With HSE06, we obtain for self-trapped holes (a peroxide at charge +2) in amorphous InGaZnO4 (cooled at 3 K/ps) (remark: a learned potential made the glass; not checked against measurements, and a related check on crystals missed) a standard deviation of the (+2/0) charge transition level across sites at the top of the valence band of 0.16 eV and a standard deviation of the (+2/0) charge transition level above the VBM, across sites at the top of the valence band of 0.13 eV.

With HISS, we obtain for a hole-induced peroxide defect (self-trapped holes, net charge +2) in amorphous In-Ga-Zn oxide of atomic ratio In:Ga:Zn = 4:2:3 (remark: a learned potential made the glass; not checked against measurements, and a related check on crystals missed) a standard deviation of the (+2/0) charge transition level across sites at the top of the valence band of 0.22 eV and a standard deviation of the (+2/0) charge transition level above the VBM, across sites at the top of the valence band of 0.22 eV.

Calculations on a hole-induced peroxide defect (self-trapped holes, net charge +2) in amorphous In-Ga-Zn oxide of atomic ratio In:Ga:Zn = 1:4:1 with HISS (remark: a learned potential made the glass; not checked against measurements, and a related check on crystals missed) yield a standard deviation of the (+2/0) charge transition level across sites at the top of the valence band of 0.20 eV and a standard deviation of the (+2/0) charge transition level above the VBM, across sites at the top of the valence band of 0.24 eV.